Mo(C₆H₆)(CO) adsorbed on the Mo (110) facet / optB88-vdW//rev-vdW-DF2 (remark: the same calculation in rev-vdW-DF2 missed its lab check; close to its periodic image, so may depend on the cell's size) / formation energy ΔE_f with respect to solid molybdenum and gaseous CH₄, H₂O and H₂ 5.17 eV
vitreous ZrSiO₄, reaction Si-O + H2O → Si-OH + H-O of one molecule with one Si-O bond, at one 1.64 Å bond of the attacked SiO4 unit, selected for low transition-state energy, the leaving O bound to 1 Si and 2 Zr at 100° and 137° from the bond / r²SCAN+rVV10 (remark: barely checked against measurements; a learned potential made the glass; other bonds change too; probably about 0.2 eV too low, to judge by coupled cluster on molecules; the search is unsure in glasses with a metal; the highest of 2 saddles; the attacked bond doesn't fully break) / E(TS) − E(free molecule) − E(empty glass) 0.02 eV
Ta-substituted SnO₂ (P42/mnm, Sn-site dopant fraction x = 6.25%, N_Ta = 1.7×10²¹ cm⁻³), periodically repeated neutral dopants, lattice constants fixed at the undoped r2SCAN values, no SOC / HSE06 on r²SCAN geometries (remark: not checked against measurements; the Fermi level is uncertain) / electron Fermi energy referenced to the conduction band edge 1.532 eV
short-circuited Pt(111)/Hf₀.₅Zr₀.₅O₂(001)/Pt(111) capacitor with a polar Pca2_1 film, ferroelectric: ordered alloy, 8 cation layers, single domain, electrodes: FCC Pt strained to the ferroelectric, interfaces: abrupt, polarization reference: cubic fluorite / r²SCAN+rVV10 (remark: this method missed its lab check; the electrode is strained by up to 5.7%; an electrode reconstructed; includes any change in the interface's bonding) / ferroelectric modulation of the electron barrier height (polarisation away from minus towards the electrode) -0.12 eV / n-type SBH difference between polarization states (away from minus toward the electrode, scaled to large film thickness) -0.11 eV / screening length λ_eff -0.009 angstrom
aqueous cleavage of the Si-F bond of Si(OSiH3)2(OH)-F (a cluster model of fluorinated SiO2) by water, associative mechanism, in pure water, 3 extra water molecules treated explicitly / ωB97M-V/C-PCM//B3LYP-D4 (remark: this method missed its lab check) / free energy of activation ΔG_act (25 °C, max. rise from reactants or any prior minimum) 76.2 kJ/mol / decadic logarithm of the Eyring–Polanyi rate per bond in s⁻¹ at 25 °C in neat water -0.6
NiOZr₃ in Cmcm, r2SCAN-relaxed structure, a < c < b / HSE06 + Boltzmann transport with a constant mean free path (remark: the same calculation in r2SCAN missed its lab check; a component's sign depends on the scattering that is assumed) / ordinary low-field Hall coefficient R_H for B ∥ a at 295 K (negative for electrons) -2.04 ×10⁻¹⁰ m³/C / low-field Hall coefficient R_0 for H ∥ b at T = 295 K -2.54 ×10⁻¹⁰ m³/C / weak-field ordinary Hall constant at 295 K for a c-axis field (positive if hole-like) 1.66 ×10⁻¹⁰ m³/C / direction-averaged initial slope dρ_H/dB of the ordinary Hall resistivity at 295 K (negative if electron-like) -0.974 ×10⁻¹⁰ m³/C
clean (0001) facet of Ru, reaction Ru(EtCp)(NC4H4) → C11H12NRu* + H* (by C-H scission; Ru(EtCp)(NC4H4) = (ethylcyclopentadienyl)(pyrrolyl)ruthenium) at a full inhibitor layer of bis(dimethylamino)dimethylsilane (bound by SiMe2(NMe2)2 → SiC6H17N2* + ½ H2; 1.9 per nm²), slab cell with a surface area of 1.57 nm² / rev-vdW-DF2//r²SCAN+rVV10 (remark: not checked against measurements; an unconfirmed saddle) / transition-state energy referenced to the reactants at infinite separation 0.88 eV / activation barrier from the adsorbed state 1.52 eV / change in transition-state energy due to the inhibitor (inhibited − uninhibited, most favorable site on each) 3.95 eV
second intermediate in the aqueous cleavage of the Hf-O bond of Hf(OH)3-OZr(OH)3 (a cluster model of doped or mixed HfO2) by F⁻, 3 further explicit waters, etchant at 1 mol/L, a path on which the metal first binds the new group; at this point: with the bond whole and a new group other than water on the metal / ωB97M-V/SMD//B3LYP-D4 / Hf-O WBO (bond to leaving group) 0.46 / intrinsic atomic orbital partial charge on the central hafnium atom 1.73 e / partial charge on the leaving oxygen from intrinsic atomic orbital analysis -0.83 e / Wiberg bond index (WBI) for the new Hf-F bond 0.55
O-covered Ir(111) (0.25 ML, fcc sites, 2×2), Hf atom (in HfI3; bonded to 3 I, and to 2 O and 2 Ir of the surface) of reacted HfI4 (split into HfI3 (on Ir and O) and I (on Ir)), adsorbate coverage of 0.98 per nm² / r²SCAN ΔSCF on r²SCAN+rVV10 geometries (remark: not checked against measurements; other products may be lower; less sure for a transition metal in a compound) / Hf 4f7/2 binding energy shift relative to Hf bonded to 4 I in gas-phase HfI₄, with the work function of the adsorbate-free surface added -2.24 eV / initial-state Hf 4f7/2 CLS vs Hf bonded to 4 I in HfI₄(g), after adding Φ of the adsorbate-free surface -0.51 eV / core-hole screening part of ΔE_B(Hf 4f7/2) relative to Hf coordinated by 4 I in HfI₄(g), with the adsorbate-free work function Φ added -1.73 eV
Cl occupying Cu sites at the (211) twin boundary of θ-CuAl₂, solute coverage of one atom per 0.74 nm² / RPBE (remark: not checked against measurements) / Rice-Wang strengthening energy per solute atom (positive = strengthening, negative = embrittling), solute in its most stable site on either fracture surface -3.31 eV
amorphous In-Ga-Zn-O (In:Ga:Zn = 1:3:2), O atom (neighbours Ga at 1.87 Å (which has 4 O), Zn at 1.90 Å (4 O), Zn at 1.96 Å (4 O), Zn at 1.98 Å (4 O)), defect-free quenched configuration #1, spectral broadening 1 eV, measured ZnO peak used as the energy calibration standard / r²SCAN with half a core hole (remark: such values missed their lab check; a learned potential made the glass) / onset energy of the oxygen K-edge NEXAFS spectrum at the 0.25 Mb level 532.97 eV / center of gravity of the O K-edge absorption from 528 to 548 eV 539.71 eV / O K-edge XANES peak energy (peak 1 of 2) 536.4 eV / position of the 2nd of 2 oxygen K-edge absorption peaks 538.3 eV
α-AlF₃(01-12) with a single AlF₃ ad-unit, reaction Al* + 3 F* + 2 Hacac(g) → AlF(acac)2(g) + 2 HF(g) at the added Al atom (originally bonded to 5 F), A = 1.92 nm² per surface cell / ωB97M-V//r²SCAN+rVV10 (remark: r2SCAN+rVV10 missed its lab check on which materials etch) / energy of the overall reaction per atom removed 2.14 eV
EtCOOH adsorbed on bare Ge(100), with buckled dimers (p(2×2)), coverage 0.78 per nm², intact / HSE06-D3//r²SCAN+rVV10 (remark: the same calculation in r2SCAN+rVV10 missed its lab check) / E_ad (negative values indicate attraction to the surface) -1.02 eV
Cl atom loss from gaseous GeCl(NH₂)₂ to form Ge(NH₂)₂ / PBE0-D3(BJ)//ωB97X-D3(BJ) (remark: not checked against measurements) / bond strength (BDE, 0 K) 2.14 eV
beta-Si3N4 in P63/m, interstitial Al, charge +3, no free-carrier scattering, 1e20 defects/cm³, averaged over directions / HSE06 (partly with r²SCAN force constants) + T-matrix and Boltzmann transport (remark: the same calculation in r2SCAN missed its lab check on dopants that give free carriers; the defect's scattering is probably a little low; this method makes the pure crystal's conductivity far too high) / phonon thermal conductivity at 300 K including only the defect's force-constant perturbation and not its mass 128 W m⁻¹ K⁻¹
amorphous In-Ga-Zn-O (In:Ga:Zn = 4:2:3), Zn atom (bonded to 4 O at 1.91 to 2.09 Å), pristine, quenched model 6 / HSE06 on r²SCAN geometries (remark: such values missed their lab check; a learned potential made the glass) / ⁶⁷Zn quadrupolar coupling constant C_Q -23.7 MHz
vitreous Ta₂O₅, reaction Ta-O + H2O → Ta-OH + H-O of one molecule with one Ta-O bond, averaged over 3 representative bonds / rev-vdW-DF2 on r²SCAN+rVV10 geometries (remark: barely checked against measurements; a learned potential made the glass; probably about 0.2 eV too low, to judge by coupled cluster on molecules; the search is unsure in glasses with a metal; at some sites the attacked bond doesn't fully break; at some sites a higher saddle may lie on the way) / E(TS) − E(free molecule) − E(empty glass) 1.16 eV
fluorine at the Σ5 [001](310) symmetrical tilt grain boundary in fcc copper, substitutional (Cu replaced), solute loading 4.95 atoms per nm² / PBEsol + Landauer transport (remark: the same calculation in r2SCAN missed its lab check on pure metals' clean boundaries; the solute changed the boundary's structure) / excess specific resistance relative to the clean boundary 0.54 fΩ m² / specific resistance 0.692 fΩ m² / mean reflection coefficient for electrons 44.2 % / G/A (Landauer) 0.6396 ×10¹⁵ S/m²
beta-Ga₂O₃, Hᵢ, charge state +1, free-carrier scattering neglected, defect concentration 1 × 10²⁰ cm⁻³, directionally averaged / r²SCAN + T-matrix and Boltzmann transport (remark: this method missed its lab check on dopants that give free carriers; the defect's scattering is probably a little low; probably a little high, from the phonon mesh) / reduction in lattice thermal conductivity at 300 K 6.4 % / increase in inverse thermal conductivity at 300 K 3.7 m K/kW
AlN in P63mc, cleavage through a sheet of interstitial H in the (10-10) plane, wurtzite structure, 12.95 H per nm² or 2 per primitive cell of the plane, neutral cell, cut between atomic planes 1.79 Å apart, with Al and N outermost on both sides / r²SCAN+rVV10 on r²SCAN geometries (remark: not checked against measurements; the guests' form in the crystal is probably only metastable) / change in the work of rigid separation from the pure host value, per hydrogen atom -0.68 eV / ideal cleavage strength (rigid separation, estimated at the opening where the r2SCAN stress peaks) 35.5 GPa / relative change in maximum cleavage stress with respect to the pristine crystal, estimated at the separation where the r²SCAN traction peaks -21.6 %
(101) surface of α-cristobalite SiO₂ with a single-silanol density of 4.9 nm⁻², Hf atom (in C6H15HfO3; bonded to 3 O, and to 2 O of the surface) of the adsorbed product of the step O-Hf(OiPr)3* + H2O → O-Hf(OH)(OiPr)2* + iPrOH (earlier: Hf(OiPr)4 monomer binds at O-H and loses OiPr as iPrOH), adsorbate coverage of 0.61 per nm² / HSE06 ΔSCF on r²SCAN+rVV10 geometries (remark: not checked against measurements; the product may have lower forms; less sure for a transition metal in a compound) / core-level Hf 4f7/2 binding-energy shift (relative to Hf bonded to 4 O in gaseous Hf(OiPr)4) 1.04 eV
electron-impact ion-pair formation from gas-phase YCl₃(PH₃) giving YCl₂(PH₃)⁺ and Cl⁻ / CCSD(T)//ωB97X-D3(BJ) (remark: not checked against measurements) / thermochemical threshold at 0 K 7.81 eV
AuInLi₂ in F-43m / hybrid DFT (HSE06) (remark: not checked against measurements) / ρλ at constant λ 9.76 ×10⁻¹⁶ Ω m²
amorphous indium-gallium oxide (1:5 In:Ga), O atom (bonded to 3 Ga; 2.55 Å from the defect) at interstitial H (charge -1; as a hydroxyl; nearest metals Ga at 2.3 Å, Ga at 2.4 Å, In at 2.6 Å, Ga at 2.8 Å and Ga at 3.0 Å) / DFT (r2SCAN) (remark: such values missed their lab check; a learned potential made the glass; metals trap two of the electrons, and in HSE06 such forms are almost never as stable as charge +1) / nuclear quadrupole coupling constant C_Q of ¹⁷O 4.99 MHz / electric field gradient asymmetry parameter 0.18